DFT results

Crystal & Theory & Result \\
\hline
hexagonal InN(101̄0) covered by trigonal Ti₂O(011̄1) & r²SCAN+rVV10 & closest atomic contact across the interface 1.85 Å; interfacial dipole energy -1.01 eV \\
cubic Pd₁₆S₇(110) covered by fcc Pt(110) & r²SCAN+rVV10 & closest atomic contact across the interface 2.29 Å \\
monoclinic La₂Si₂O₇(100) covered by fcc Al(100) & r²SCAN+rVV10 & closest atomic contact across the interface 1.79 Å; interfacial dipole energy 1.09 eV \\
tetragonal WO₃(001) covered by cubic ScAs(100) & r²SCAN+rVV10 & closest atomic contact across the interface 2.06 Å; interfacial dipole energy -2.17 eV \\
P63/mmc Ti(0001) on P63/mmc BN(0001) & r²SCAN+rVV10 & closest atomic contact across the interface 2.21 Å; interfacial dipole energy 1.67 eV \\
orthorhombic MgGeN₂(100) covered by fcc Al(111) & r²SCAN+rVV10 & closest atomic contact across the interface 1.85 Å; interfacial dipole energy 0.288 eV \\
cubic BAs(110) covered by orthorhombic W₂C(010) & r²SCAN+rVV10 & closest atomic contact across the interface 1.60 Å; interfacial dipole energy -0.562 eV \\
monoclinic ZnV₂O₆(001) covered by cubic ZrRh₃(110) & r²SCAN+rVV10 & closest atomic contact across the interface 2.09 Å; interfacial dipole energy -0.751 eV \\
rock-salt KF(100) covered by cubic ScSe(100) & r²SCAN+rVV10 & closest atomic contact across the interface 2.34 Å; interfacial dipole energy 3.85 eV \\
cubic BaO(100) covered by TiSi₂(111) (Fddd) & r²SCAN+rVV10 & closest atomic contact across the interface 1.72 Å; interfacial dipole energy 3.29 eV \\
cubic Xe(111) covered by body-centered tetragonal In(101) & r²SCAN+rVV10 & closest atomic contact across the interface 4.08 Å; interfacial dipole energy 0.229 eV \\
tetragonal MgF₂(110) covered by orthorhombic PtGe₂(101) & r²SCAN+rVV10 & closest atomic contact across the interface 2.15 Å; interfacial dipole energy 0.132 eV \\
4H SiC(101̄0) covered by fcc Ag(100) & r²SCAN+rVV10 & closest atomic contact across the interface 2.19 Å; interfacial dipole energy -0.847 eV \\
trigonal MgI₂(0001) covered by body-centered tetragonal In(101) & r²SCAN+rVV10 & closest atomic contact across the interface 3.82 Å; interfacial dipole energy 0.314 eV \\
R-3c Ti2O3(01-12) on P63mc AlN(11-20) & r²SCAN+rVV10 & closest atomic contact across the interface 1.80 Å; interfacial dipole energy -0.433 eV \\
Fm-3m LiI(100) on Imma Zn2SnO4(001) [spinel (100)] & r²SCAN+rVV10 & closest atomic contact across the interface 1.81 Å \\
hexagonal GaN(101̄0) covered by bcc Mo(100) & r²SCAN+rVV10 & closest atomic contact across the interface 2.08 Å; interfacial dipole energy -0.610 eV \\
hexagonal AlN(101̄0) covered by hexagonal MoC(101̄0), fit 2 & r²SCAN+rVV10 & closest atomic contact across the interface 1.53 Å; interfacial dipole energy 1.42 eV \\
cubic Ge(110) covered by bcc Ta(110) & r²SCAN+rVV10 & closest atomic contact across the interface 2.53 Å; interfacial dipole energy 0.322 eV \\
tetragonal ZrO₂(101) covered by hcp Os(0001) & r²SCAN+rVV10 & closest atomic contact across the interface 2.09 Å; interfacial dipole energy 0.809 eV \\
P63/mmc Ti(0001) on F-43m CuI(111)B, fit 3 & r²SCAN+rVV10 & closest atomic contact across the interface 2.54 Å; interfacial dipole energy -0.112 eV \\
Fm-3m Pt(111) on Fm-3m Li2O(111) & r²SCAN+rVV10 & closest atomic contact across the interface 2.60 Å; interfacial dipole energy 2.16 eV \\
cubic GaSb(110) covered by body-centered tetragonal In(101), fit 3 & r²SCAN+rVV10 & closest atomic contact across the interface 2.70 Å; interfacial dipole energy -0.470 eV \\
orthorhombic SrHfO₃(010) covered by hexagonal AuSn(101̄0) & r²SCAN+rVV10 & closest atomic contact across the interface 2.18 Å; interfacial dipole energy 1.28 eV \\
P42/mnm RuO2(100) on P42/mnm GeO2(110), fit 2 & r²SCAN+rVV10 & closest atomic contact across the interface 2.39 Å; interfacial dipole energy -0.0146 eV \\
cubic LiCl(100) covered by cubic Nb₃Ge(100) & r²SCAN+rVV10 & closest atomic contact across the interface 2.77 Å; interfacial dipole energy 1.24 eV \\
orthorhombic MoO₃(100) covered by tetragonal TiAl(101) & r²SCAN+rVV10 & closest atomic contact across the interface 1.84 Å; interfacial dipole energy -2.16 eV \\
zinc-blende AlSb(111)A covered by hexagonal Ti(0001), fit 2 & r²SCAN+rVV10 & closest atomic contact across the interface 2.67 Å \\
rock-salt NiO(100) covered by fcc Al(100) & r²SCAN+rVV10 & closest atomic contact across the interface 1.86 Å; interfacial dipole energy 1.15 eV \\
orthorhombic Pt₂Ge₃(100) covered by fcc Au(110), fit 2 & r²SCAN+rVV10 & closest atomic contact across the interface 2.49 Å; work function difference (Au minus Pt₂Ge₃) 0.338 eV \\
hexagonal BN(0001) covered by fcc Pt(111) & r²SCAN+rVV10 & closest atomic contact across the interface 3.18 Å; interfacial dipole energy 0.973 eV \\
cubic MgS(100) covered by fcc Au(100) & r²SCAN+rVV10 & closest atomic contact across the interface 2.73 Å; interfacial dipole energy 0.998 eV \\